Simulation summary

boron nitride (F-43m), C-O pair (C_B–O_N), charge +1, spin 1/2, about C3v symmetry, nucleus: B with 4 N at 1.56 Å, 4.84 Å from the atom with the most spin, mean of 3 alike by PBEsol on HSE06 geometries -> ¹¹B isotropic HFCC 1.14 MHz, ¹¹B anisotropic hyperfine constant b (A∥ = a + 2b) 0.28 MHz, C_Q(¹¹B) -0.09 MHz, N↑ − N↓ in the atom's Voronoi cell 0.002 electrons